Simulation summary

| Compound | Space group | Method | Computed band gap [eV] |
|---|---|---|---|
| ScPdNi4 | F-43m, cubic | HSEsol | 0.0 |
| Sc2NbAlC | P4/mmm, tetragonal | r²SCAN | 0.0 |
| ScInSe2 | P63/mmc, hexagonal | GW (G₀W₀@HSE06) | 0.6 |
| MoTiCN | P2/m, monoclinic | HSE06 | 0.0 |